First-principles data

At the PBEsol level, CaCu5-type Co5Y ((0001) biaxial strain, ε_∥ = -1.5%, ε_⊥ = 0) shows a magnetic moment of 1.11 μB per atom. Experiment gives unstrained Co5Y (CaCu5 type, P6/mmm) a saturation moment per atom of 1.37 μB (1.4 K).
At the r2SCAN+D4 level, zinc-blende CdS shows a calculated lowest direct bandgap of 1.569 eV. Experiment gives it a band gap of 2.4 eV (zincblende, 300 K, direct).
At the PBE0 level, CuP2SbSe6 (P-31c, #163) (-0.8% (11-20) biaxial strain) shows a calculated lowest direct bandgap of 2.102 eV.
At the PBE+U level, CuF6MnSr (P-31c, #163) shows a cell parameter a of 5.509 Å and a unit-cell edge length c of 10.44 Å.